First-principles data

formula & symmetry & theory & result \\
\hline
orthorhombic ordered Ba2Ge0.5Si0.5O2 & Pmn2_1 & DFT (r2SCAN) & crystal density 5.20 g/cm^3; energy above the convex hull of competing phases 35 meV atom⁻¹; cohesion energy 5.25 eV/atom \\
orthorhombic Ti5V2B12 & Immm & DFT (r2SCAN) & crystal density 4.78 g/cm^3; energy above the convex hull of competing phases 14 meV atom⁻¹; cohesion energy 6.69 eV/atom; density of states at the Fermi level 0.14 per eV per atom \\